Al$_{7}$BN$_{8}$ in Cm, Ta$_{\mathrm{B}}$, an ordered alloy / DFT-r2SCAN (remark: the spin is unsure) / m$_{loc}$(Ta), q = -1, PAW-sphere projection 1.49 μ_B